First-principles data

According to AM05, cubic Ti3Sb (Pm-3n) has a density of states within about 0.2 eV of the Fermi energy of 1.683 states/eV per atom.